* (100)-oriented Co3W surface in Pmmn, 4.0 Å thick film: r2SCAN E_surf 2.71 J m-2
* SnPd2Sc2 in P4/mbm: HSEsol+SOC mean atomic volume 18.4 Å3/atom